Simulation summary

Calculations on an O atom (of a hydroxyl; neighbours Ga at 1.87 Å (which has 4 O), Ga at 1.98 Å (5 O); H at 0.967 Å; 0.97 Å from the defect) at interstitial H (charge +1; as a hydroxyl; nearest metals Ga at 2.4 Å, Ga at 2.4 Å, Ga at 2.8 Å, Ga at 3.0 Å and Ga at 3.3 Å) in glassy Ga$_{2}$O$_{3}$ (broadening of 1 eV, energy axis shifted so the ZnO peak matches experiment) with LAK with a full core hole on r2SCAN geometries (remark: such values missed their lab check; a learned potential made the glass) yield a X-ray absorption onset E$_{onset}$ at the O K edge (0.25 Mb criterion) of 534.14 eV, a center of mass of the O K-edge XAS spectrum between 528 and 548 eV of 539.79 eV, an energy position of peak 1 of 3 in the O K-edge X-ray absorption near-edge structure of 535.5 eV, an O K-edge absorption peak energy (2nd of 3 peaks) of 537.8 eV and an oxygen K-edge NEXAFS peak position (3rd peak out of 3) of 541.0 eV.
Calculations on Cd at the Al position (CdAl) in corundum (Al$_{2}$O$_{3}$) (charge +1, spin 1, about C3 symmetry, nucleus: Al with 6 O at 1.85 to 1.98 Å, 1.88 Å from the atom with the most spin, mean of 3 alike) with HSE06 yield a ²⁷Al C$_{Q}$ of 1.77 MHz, an EFG asymmetry parameter η of 0.87, an integrated spin magnetization in the atom's Voronoi volume of -0.001 electrons, a l = 0 projected spin population in the atom's PAW sphere of -0.001 electrons and a PAW-sphere p spin population of the atom of -0.001 electrons.
With RPBE on rescaled r2SCAN geometries, we obtain for one additional Cl atom incorporated in an amorphous Ta$_{75}$Si$_{25}$ matrix (in one cell, at the highest saddle of the easiest endless path, with nearby atoms Ta 2.31, Si 2.52, Ta 2.54, Ta 2.68, Ta 2.71 Å away, without zero-point energy) (remark: not checked against measurements; for H in metallic glasses such barriers are mostly above the measured ones; a learned potential made the glass) a permeability activation energy E$_{Φ}$ per atom referenced to Cl$_{2}$(g) of 3.46 eV.
With HSE06, we obtain for the C-Ca pair (CO–CaHf) in monoclinic HfO$_{2}$ (charge 0, spin 1, on the O site with 3 Hf at a mean 2.08 Å, about C1 symmetry, nucleus: O with 3 Hf at 2.02 to 2.10 Å, 2.67 Å from the atom with the most spin) (remark: the sign means little, as η is near 1) a ¹⁷O C$_{Q}$ of -0.83 MHz and an EFG asymmetry parameter η of 0.97.
Calculations on Co on the Al site at the coincidence interface between RhAl(110) and O-terminated α-quartz SiO$_{2}$(0001) (one solute per 1.25 nm² of interface, lattice-matched at 10:6 surface cells with a 0° twist, mismatch strain of 0.9% and -1.1% taken up by SiO$_{2}$) with r2SCAN (remark: not checked against measurements; an idealized interface, with no sites tried inside the SiO2; the partner has distorted; the conductor would break within itself first; the fracture surfaces are metastable; the bare oxygen-rich face may have a lower form) yield a substitutional-solute segregation energy to the RhAl fracture surface from bulk RhAl (negative for favorable segregation) of -0.35 eV.
With HSE06, we obtain for an N vacancy near the heterointerface of Al$_{0.5}$Ga$_{0.5}$N grown pseudomorphically on GaN(0001) (interface 2 (N-polar (000$\bar{1}$) GaN vs Al$_{0.5}$Ga$_{0.5}$N), 4.1 Å into Al$_{0.5}$Ga$_{0.5}$N, NN: 2 Al + 2 Ga) (remark: one site in one model; shallow levels aren't counted) a lowest-energy charge state with the Fermi level at the GaN valence band edge of 3 e and a charge state with the lowest formation energy for E$_{F}$ at the CBM of GaN of 0.00 e.
With r2SCAN ΔSCF, we obtain for a Ga atom (neighbours O at 1.84, 1.85 and 1.87 Å; H at 1.62 Å; nearest metal Zn at 2.95 Å; 1.62 Å from the defect) at an O vacancy holding two H (charge 0; as two H on metals; the missing O was bonded to 2 Ga and 1 Zn; nearest metals Ga at 1.8 Å, Zn at 2.0 Å, Ga at 2.8 Å, Zn at 3.2 Å and Zn at 3.3 Å) in amorphous Ga-Zn oxide (Ga:Zn = 1:5) (remark: not checked against measurements; a learned potential made the glass; includes a lasting rearrangement of the glass) a Ga 2p core-level shift (CLS) from the mean Ga binding energy in the pristine film of 0.44 eV.
Calculations on solute Cd atoms in NNb (P$\bar{6}$m2, no. 187) (Δμ$_{i}$ ≤ 0 and vacancy E$_{f}$ ≥ 0 as the only bounds on the rich limits, no limits from other compounds) with PBEsol on r2SCAN geometries (remark: not checked against measurements; a structure wasn't relaxed in its final electronic state; a lower, disordered structure isn't counted; this route is in doubt) yield an activation energy for interstitial diffusion at equilibrium under Nb-rich conditions, referenced to the most stable site of 10.63 eV and an activation energy for interstitial diffusion at equilibrium under N-rich conditions, referenced to the most stable site of 13.29 eV.
Calculations on the gas-phase oxidative addition of N$_{2}$H$_{4}$ to Rh(CH$_{2}$CHCH$_{2}$)(CO) to form Rh(CH$_{2}$CHCH$_{2}$)(NH$_{2}$)$_{2}$(CO) with ωB97X-D3(BJ) yield a Hirshfeld partial charge on the Rh atom of the first reactant of 0.19 e, a second-reactant N-N bond length for the bond that reacts of 1.42 Å, a N–N Mayer BO (reacting bond of reactant 2) of 1.08 and a Hirshfeld atomic charge of N at the reaction center in reactant 2 of -0.23 e.
With DD-r2SCAN, we obtain for Sb on La's site in hexagonal La2O3 (P-3m1) (net spin 0 μB at charge 0 and 1 μB at charge -1) (remark: one charge is never the lowest (negative U); the host also self-traps holes; such values missed their lab check) a vertical emission energy for radiative hole capture at charge state -1 of 2.93 eV.
Calculations on Ga vacancy at the As-type core of the Frank partial of vacancy character in AsGa (F$\bar{4}$3m, no. 216) ((111) stacking fault bounded by a 1/3⟨111⟩ partial running along ⟨110⟩, minimum-energy core found, linear defect density 1 per 16.0 Å) with r2SCAN yield a lowest-energy site to core center distance (q = -1) of 4.5 Å and an excess Voronoi cell volume in the defect-free core at its preferred segregation site (charge state -1) of -2.4 %.
With r2SCAN+rVV10, we obtain for a single H adatom on bare anatase TiO2(101) a d$_{min}$(adatom–O) at the saddle point of the lowest-energy hopping path of 1.26 Å, a perpendicular height at the transition state for the most favourable hop, referenced to the clean surface's highest atom of 0.00 Å, a Bader charge at the transition state of the lowest-barrier hop of 0.62 e and an abs(μ$_{spin}$) on the adatom (Hirshfeld, easiest-hop saddle) of 0.00 μ_B.